Computed values

We ran r2SCAN meta-GGA on the recoil ejection of H from the surface of H-passivated Si0.5Ge0.5(100)-2×1 (one H on every dimer atom) after an uptake of 4.9 HF/nm² (H recoil perpendicular to and away from the surface, site 0.91 Å below the outermost atom, 1 H–Ge surface bond, cell area 1.22 nm², 0 K) (remark: Bader's method divides the host's own bonds unreliably) and found that its mean partial charge from Bader analysis on the germanium attached to it before momentum transfer is 0.42 e.
When the recoil ejection of O from the surface of O/Ge(100) at a coverage of 3.1 nm⁻² (substrate initially bare with p(2×2) buckled dimers) (PKA: O with 2 O–Ge bonds to the surface, depth from topmost atom: 0.13 Å, direction: outward normal, cell: 1.28 nm², temperature: 0 K) is calculated with r2SCAN meta-GGA (remark: Bader's method divides the host's own bonds unreliably), the mean partial charge from Bader analysis on the germanium attached to it before momentum transfer is 0.97 e.